DFT results

## cubic ordered SnSe0.25S0.75 in Pm-3m
DFT-r2SCAN results
remark: doubtful: it includes the strain energy of another functional's geometry
energy of mixing from SnSe and SnS in the Fm-3m structure: 10.78 meV/atom

## monoclinic Zr2SnPtS8 in C2/m, atomically thin sheet, 2 ML
DFT (LDA) results
hole mass (harmonic mean over directions): 1.454 m_e

## orthorhombic NaAuPb in Fmmm, (110) facet, thickness t = 9.8 Å
DFT-PBEsol results
mean distance to the nearest neighbour: 2.884 Å
distance between the film's outermost nuclei: 9.723 Å
shortest distance between two atoms: 2.794 Å

## In4GaAs5 in Cm, neutral As vacancy (site 4 of 5), 30-atom cell, from the pure elements
DFT (LDA) results
remark: doubtful: it includes the strain energy of another functional's geometry
formation energy: 2.6 eV

## rhombohedral NaLaOSe in R3m, (11-20) facet, thickness t = 16.0 Å
DFT-r2SCAN results
calculated band gap: 2.1 eV

## monoclinic Si2Ge in Pm
DFT-PBEsol results
density: 3.608 g/cm³
mean distance to the nearest neighbour: 2.386 Å
lattice constant a: 7.466 Å
lattice constant b: 3.670 Å
lattice constant c: 9.029 Å
β of the conventional cell: 106.6 °

## tetragonal Bi2O2Se in I4/mmm, V_Se^0, 25-atom supercell, referenced to the pure elements
DFT-PBEsol results
remark: doubtful: it includes the strain energy of another functional's geometry
formation energy: 2.9 eV

## InTaS2Se2 in P21/c, As substituting for S, 25% As
DFT-r2SCAN results
remark: doubtful: the average over energy may be far from the value at the Fermi level itself, and can even change the other way
density of states within about 0.4 eV of the Fermi level: 0.307 states/eV per atom

## cubic InN in F-43m, (110) facet, thickness t = 14.1 Å
DFT-r2SCAN results
mean distance to the nearest neighbour: 2.136 Å
distance between the film's outermost nuclei: 12.47 Å
shortest distance between two atoms: 2.064 Å

## Sr4H7F in P-43m
DFT-r2SCAN results
formation energy: -1.1 eV/atom

## Ca4PSbO in I4mm
DFT-PBEsol results
formation energy: -1.7 eV/atom

## monoclinic HfZr2GeO8 in Pm, V_O^0 (site 4 of 8), 24-site supercell
PBE0@PBE results
calculated widest gap near the Fermi level: 5.447 eV
calculated gap between filled and empty levels: 5.447 eV